Simulation summary

indium gallium zinc oxide (ZnInGaO₄) [R3m], substitutional cobalt impurity at the zinc site, 1 × 10²⁰ neutral defects per cm³, each with 3 unpaired electrons, ordered configuration, averaged over crystal directions
functional: PBEsol (partly with r2SCAN force constants) + T-matrix and Boltzmann transport
remark: the same calculation in r2SCAN missed its lab check; leaves out scattering by the defect's spin or reorientation; the real, disordered material conducts heat much less well; sensitive to a small gap between the defect's levels
κL (300 K, boundary MFP 20 nm): 5.40 W/m-K
κL (300 K, boundary MFP 100 nm): 9.65 W/m-K
κL (300 K, boundary MFP 1000 nm): 16.2 W/m-K

3C-silicon carbide [F4̄3m], chromium in an interstitial position, q = +1, 5 unpaired spins, without phonon-carrier scattering
functional: HSE06 (partly with r2SCAN force constants) + T-matrix and Boltzmann transport
remark: the same calculation in r2SCAN missed its lab check on dopants that give free carriers; the defect's scattering is probably a little low; leaves out scattering by the defect's spin or reorientation; may not be converged in the phonon mesh; rough, as it's largely extrapolated to long waves
lattice thermal conductivity at room temperature for a defect concentration of 1 × 10²¹ cm⁻³: 91.8 W/m-K

bixbyite indium oxide, nickel in an interstitial position, q = +4, without phonon-carrier scattering
functional: HSE06 (partly with r2SCAN force constants) + T-matrix and Boltzmann transport
remark: the same calculation in r2SCAN missed its lab check on dopants that give free carriers; the defect's scattering is probably a little low
phonon thermal conductivity at room temperature and a defect density of 1 × 10¹⁷ cm⁻³: 12.7 W/m-K
phononic thermal conductivity at room temperature with 1 × 10¹⁸ defects per cubic centimeter: 12.6 W/m-K
κph (T = 300 K, n_def = 1 × 10¹⁹ cm⁻³): 11.6 W/m-K
lattice contribution to the thermal conductivity at room temperature with 1 × 10²⁰ defects per cm³: 7.75 W/m-K

monoclinic gallium oxide, substitutional sulfur impurity at the oxygen site, off-site S on a threefold O site with two octahedral Ga neighbors, q = +2, no phonon scattering by free carriers, averaged over crystal directions
functional: PBEsol (partly with r2SCAN force constants) + T-matrix and Boltzmann transport
remark: the same calculation in r2SCAN missed its lab check on dopants that give free carriers; the defect's scattering is probably a little low
phonon thermal conductivity at room temperature and a defect density of 1 × 10¹⁷ cm⁻³: 17.0 W/m-K
phononic thermal conductivity at room temperature with 1 × 10¹⁸ defects per cubic centimeter: 16.9 W/m-K
κph (T = 300 K, n_def = 1 × 10¹⁹ cm⁻³): 16.4 W/m-K
lattice contribution to the thermal conductivity at room temperature with 1 × 10²⁰ defects per cm³: 13.4 W/m-K
lattice thermal conductivity at room temperature for a defect concentration of 1 × 10²¹ cm⁻³: 7.20 W/m-K